Calculated properties

With PBE+D3, we obtain for the (110) surface of MgZnO2 (space group P4/mmm) (6.4 Å film) (remark: doubtful: it includes the strain energy of another functional's geometry) a surface energy per unit area of 1.16 J m-2.
Calculations on the (110) surface plane of MnZn (space group Pm-3m) (8.3 Å film) with PBE (remark: doubtful: it includes the strain energy of another functional's geometry) yield a surface energy per unit area of 1.52 J m-2.
Calculations on a neutral tellurium interstitial in ordered WSe₁.₅Te₀.₅ (space group P-3m1) (36-atom cell) with B3LYP yield a theoretical largest energy gap near the Fermi level of 1.345 eV and a theoretical electronic gap between occupied and empty levels of 1.345 eV.
With PBE+D3(BJ), we obtain for chlorine at the sulfur position in SSeTi (space group P-3m1) (1 in 8) a length of lattice vector a of 3.411 Å, a cell length c of 11.57 Å, an average distance from the dopant site to its 3 nearest neighbors of 2.523 Å and a volume change per atom of 1.597 %.
Calculations on a neutral copper interstitial defect in Se₄SnTa (space group P-3m1) (24-atom cell) with PBE+D3(BJ) yield an electronic DOS in a window of about ±0.4 eV centered on the Fermi energy of 0.376 states/eV per atom, a total spin magnetic moment of the cell of 0.002 Bohr magnetons and a maximum local spin moment of 0.000 Bohr magnetons.
Calculations on indium at the strontium position in cubic F₂Sr (space group Fm-3m) (1 in 8) with PBE yield a theoretical largest energy gap near the Fermi level of 3.732 eV and a theoretical electronic gap between occupied and empty levels of 0.179 eV.
With LDA, we obtain for the (11-20) surface plane of MoN₂V (space group P6₃/mmc) (5.6 Å film) an electronic DOS in a window of about ±0.2 eV centered on the Fermi energy of 0.879 states/eV per atom.
Calculations on the (11-20) surface plane of Al₂CHf₄N (space group P-3m1) (4.8 Å film) with PBEsol yield a theoretical E_gap of 0.00 eV.
Calculations on the (11-20) surface plane of wurtzite SZn (7.7 Å film) with PW91+U yield a theoretical E_gap of 2.97 eV. In experiments on bulk SZn (2H, P63mc), the band gap is 3.91 eV (2 K, gap at Gamma).
Calculations on the (001) surface plane of rutile IrO₂ (8.0 Å film) with PBEsol yield an electronic DOS in a window of about ±0.2 eV centered on the Fermi energy of 0.876 states/eV per atom.
With PBEsol, we obtain for the (100) surface plane of CuMgP (space group Pnma) (12.9 Å film) an E_vac − E_F of 2.54 eV.
With LDA, we obtain for a two-dimensional crystal of BiITe (space group P3m1) (1 layer) (remark: doubtful) an ionisation energy of 5.70 eV.